DFT-r2SCAN gives AgIn3 (Pm-3m) a mean Bader charge on silver atoms of -0.56 e and a mean Bader charge on indium atoms of 0.19 e.
r²SCAN+rVV10 predicts that Sr3CrP3 (Cmce) has an effective density of states at the valence band edge at room temperature of 6.9e+19 cm⁻³, an energy separation to the next valence band of the same spin of 0.00 eV and an absolute VBM↑–VBM↓ separation of 0.72 eV.